DFT results

Task: estimate the PET-OMat-S (machine-learned potential) result for Ni4Ir4Ge3Si5 [#6] (sheared by +5.4% between the [100] and [001] axes).
Answer: energy relative to the unstrained cell 12.24 meV/atom and shear stress 5.130 GPa

Q: What does PW91 give for L12 NiFe3 (fixed Fe3Ga cell)?
A: The magnetic moment is 2.05 μB per atom.